[r2SCAN+rVV10] antipolar orthorhombic (Pbca) ZrO2, clamped to the polar phase's (011) plane at -2% biaxial strain, in its own lowest orientation (remark: not checked against measurements): shortest edge of the pseudocubic cell = 5.040 Å, middle edge of the pseudocubic cell = 5.074 Å, longest edge of the pseudocubic cell = 5.165 Å